Simulation summary

YScCu2O2Se2 [P4mm, #99] by DFT (r2SCAN) => calculated band gap E_g 1.42 eV
BeMg2Te2Se [Cm, #8] by hybrid DFT (HSE06) => calculated band gap E_g 2.47 eV